First-principles data

formula & system & functional & remark & result \\
\hline
mono-Cl-terminated Si(100)-(2×1) (one Cl bonded to each dimer atom) & etch step (*Si)SiCl3 + HCl(g) → *SiH + SiCl4(g) (HCl breaking the last Si-Si back bond; once the site has reacted with 2 Cl2; Ge in place of one of the site's Si neighbours), 1.18 nm² cell & rev-vdW-DF2//r2SCAN+rVV10 & r2SCAN+rVV10 missed its lab check on barriers; a barrierless path may exist; a higher saddle may lie on the way; a lower path may exist; includes the strain of a crowded layer; other bonds change too; the saddle covers only a later part of the step & transition-state energy relative to the initial state of the path 1.41 eV; E_TS relative to the separated reactants -0.03 eV \\
amorphous Ga-Zn mixed oxide with a molar Ga-to-Zn ratio of 1:5 & Zn atom (bonded to 4 O; 3.99 Å from the defect) at an O vacancy holding one H (charge +1; as H on metal; the missing O was bonded to 2 Ga and 1 Zn; nearest metals Ga at 1.7 Å, Zn at 1.8 Å, Ga at 3.0 Å, Zn at 3.5 Å and Zn at 3.5 Å) & LAK on r2SCAN geometries & such values missed their lab check; a learned potential made the glass; includes a lasting rearrangement of the glass & ⁶⁷Zn NQCC (C_Q) 16.6 MHz \\
clean W(110) surface & reaction Mo(cht)(CO)3 → Mo(cht)(CO)2* + CO* (Mo(cht)(CO)3 = tricarbonyl(cycloheptatriene)molybdenum), 1.13 nm² cell, gas at 10 Pa & transition-state theory on r2SCAN+rVV10 & this method missed its lab check on sticking probabilities; the adsorbed molecule has a nearly broken bond; with estimated vibrations & log10 of the prefactor of the reaction from the adsorbed state in s⁻¹ at 250 °C 13.2; log10 of the forward rate constant from the adsorbed state (s⁻¹) at 250 °C 8.4 \\
magnesium–lead neutral-atom pair in isolation & lowest electronic state found, head-on collision, by centre-of-mass energy & scalar-relativistic CCSD(T) & not checked against measurements; a point of its curve is missing & minimum internuclear distance at a collision energy of 1000 eV 0.567 Å \\